Computed values

RhF4 adsorbed on Al/Rh-terminated RhAl(110) precovered with 7.9 C per nm², 1.01 nm² cell / rev-vdW-DF2 (remark: the surface itself rearranges; the layer rearranges into a lower form than its reference; the layer has a lower arrangement that the search missed; may include a further rebuilding of the surface; the layer is metastable) / minimum bond length from adsorbed-species rhodium to surface aluminum: 2.88 Å / nearest-neighbor distance from adsorbate Rh to surface Rh: 2.88 Å / minimum bond length from adsorbed-species fluorine to surface aluminum: 1.74 Å / longest intra-adsorbate Rh-F bond length: 2.12 Å